formula & space group & system & measured & theory & remark & result \\
\hline
β-Sn & I4$_1$/amd & uniaxially strained by +1.5% along [110] & unstrained Sn (body-centered tetragonal, I41/amd): resistivity = 11 μΩ cm (293 K) & DFT-r2SCAN & - & intrinsic resistivity at 300 K 11.2 μΩ cm \\
TePI & P3m1 & - & - & PET-MAD-S 1.6+D3(BJ) (machine-learned potential) & - & shear modulus (VRH average) 15.86 GPa; E$_{Hill}$ 39.64 GPa; C11 66.41 GPa; C12 20.88 GPa; C13 10.15 GPa; C33 36.24 GPa \\
SrH$_2$PbO$_2$BrCl & Cm & - & - & DFT-HSE06 & - & computed minimum direct energy gap 4.429 eV \\
Lu$_2$CS & P6$_3$/mmc & at the lattice parameters of Sc$_2$CS & - & DFT-r2SCAN & - & computed energy gap 0.00 eV \\
Zn$_2$Ag$_2$Y & I4/mmm & +1.2% equibiaxial strain in (110) & - & DFT-HSE06 & without LO-TO splitting & highest phonon wavenumber at q = 0 (without LO–TO splitting) 215 cm-1 \\
ordered Ba$_{0.5}$Sr$_{0.5}$Te & R$\bar{3}$m & uniaxially strained by +3% along [11$\bar{2}$0] & - & MACE-MPA-0 (machine-learned potential) & - & volume 41.5 Å³/atom \\
BeCd$_4$Te$_5$ & Imm2 & - & - & DFT-r2SCAN & without LO-TO splitting & highest phonon wavenumber at q = 0 (without LO–TO splitting) 429 cm-1 \\
Ga$_2$Zr & Cmcm & - & - & DFT-r2SCAN & - & ΔE$_f$ -0.49 eV atom⁻¹ \\
CdSnS2 & Pmc21 & on the lattice of PbSnS2 & - & rVV10 & - & highest zone-center phonon frequency of the computed cell 254.2 cm-1 \\
ordered In$_{0.5}$Ga$_{0.5}$AlO$_3$ & R$\bar{3}$ & uniaxially strained by +1% along [0001] & - & DFT-PBEsol & - & computed energy gap 3.05 eV \\
AlYSc$_3$N$_5$ & I4mm & - & - & DFT-PBEsol & - & lowest Γ-point phonon frequency excluding acoustic modes (imaginary reported as negative) -168.8 cm-1 \\
Hf$_4$AsSnN$_2$ & P$\bar{6}$m2 & - & - & DFT-r2SCAN & - & D$_{calc}$ 12.15 g/cm³; nearest-neighbor distance averaged over all atoms 2.419 Å; lattice constant a 3.346 Å; lattice parameter c 13.19 Å; average nearest-neighbor distance at the 12-coordinate As site 3.016 Å \\